DFT results

When the gas-phase reaction Ru(EtCp)Me(CO)2 + H2 → RuHMe(CO)2 + EtCpH is calculated with ωB97M(2)//PBE0-D3(BJ) (remark: not checked against measurements; the saddle lies below the separated products; oxidative addition wasn't searched), the activation enthalpy at 298 K (one step, from separated reactants) is 248.4 kJ/mol.
When gaseous HfCpBr (name: bromo(cyclopentadienyl)hafnium) is calculated with B2GP-PLYP-D3(BJ)//ωB97X-D3(BJ) (remark: not checked against measurements; a ground state's spin is unsure), the vertical ionization energy is 6.59 eV, the adiabatic ionization energy is 6.41 eV, the vertical electron affinity is 0.72 eV and the adiabatic electron affinity is 0.76 eV.